Calculated properties

Within r2SCAN+D3(BJ), Hg3AsPCl2 (No. 1) is found to have a mixing energy relative to Hg3As2Cl2 and Hg3P2Cl2 in the P-1 structure of 4.838 meV per atom.